Calculated properties

When ordered AlP0.25As0.5Sb0.25 (Pm, #6) is calculated with MACE-MPA-0 (machine-learned potential), the minimum optical phonon frequency ω_min at the Γ point (imaginary modes negative) is 72.65 cm⁻¹.

We ran HSE06 on Au2Li7N3 (R-3m, #166) and found that its computed band gap Eg is 1.07 eV.

When Cu3Si (Fm-3m) is calculated with r2SCAN, the D(E) averaged from about 0.2 eV below to about 0.2 eV above EF is 0.211 states/eV per atom and the average electron speed at the Fermi level is 11.50 10⁵ m/s.

When BiCuSCl2 (Cmcm, #63) (+2% [100] uniaxial strain, lateral dimensions fixed) is calculated with LDA (remark: doubtful), the directionally averaged hole effective mass (harmonic mean) is 1.040 m_e.

When Cd2TiSnO6 (R3) is calculated with r2SCAN, the V/N is 12.5 Å3/atom.

When Co2Si (Fm-3m, #225) (spin polarisation off) is calculated with revPBE (remark: doubtful: it includes the strain energy of another functional's geometry), the total energy with respect to the ferromagnetically initialised solution is 2.19 meV per Co atom.

We ran PBEsol on NbLiO3 (P4mm, #99) and found that its minimum optical phonon frequency ω_min at the Γ point (imaginary modes negative) is 167.1 cm⁻¹.

When Pb3GeSn2 (Imm2) is calculated with SevenNet-0 (machine-learned potential) (remark: doubtful: it relaxed to a cell whose proportions differ from the given one's by over 8%), the V/N is 38.5 Å3/atom.

When ordered Ge0.5Sn0.5O2 (Cmmm, #65) is calculated with revPBE, the V/N is 11.7 Å3/atom.

When ReW (Cmmm, #65) is calculated with PBEsol (remark: without LO-TO splitting), the highest optical phonon frequency at Γ is 205 cm⁻¹.

We ran PBE on ordered Mg0.5Zn0.5SnO3 (R3, #146) and found that its computed smallest direct gap is 2.150 eV.

We ran LDA on calcite-type ScBO3 ((0001) biaxial strain, ε = +2.4%) and found that its E_strain is 12.54 meV atom⁻¹ and its avg. in-plane stress (+ = tension) is 8.586 GPa.